{"formula": "magnesium calcium oxide Mg₃CaO₄", "sg": "Pmmm", "xc": "BLYP+D3", "calculated Eg^dir [eV]": 4.096}
{"formula": "CaGeC", "sg": "P4/nmm", "xc": "MACE-MPA-0 (machine-learned potential)", "volume per atom [Å^3/atom]": 18.2}